cubic LaPt4Ag (F-43m, cubic), (210) facet | r²SCAN | surface energy: 1.63 J/m²
rhombohedral SrS2O6 (strontium dithionate) (R-3m, rhombohedral), (10-11) facet | r²SCAN | surface energy: 0.13 J/m²
CuAl2-type Ta2Ni, (332) facet, non-spin-polarized | r²SCAN | surface energy: 2.86 J/m²
monoclinic SrPtH3 (C2/c, monoclinic), (22-1) facet | r2SCAN+rVV10 | surface energy: 0.59 J/m²
hexagonal Tl2TiSi3O9 (P6_3/m, hexagonal), (11-23) facet | r²SCAN (remark: perhaps lowered by a distortion) | surface energy: 1.02 J/m²
orthorhombic V3MoN4 (Fmm2, orthorhombic), (110) facet | r²SCAN | surface energy: 2.97 J/m²
tetragonal Li2MnF4 (P4_122, tetragonal), (103) facet | r2SCAN+U | surface energy: 0.62 J/m²
SnTe (R3m), (10-11) surface | r2SCAN+rVV10 | surface energy: 0.42 J/m²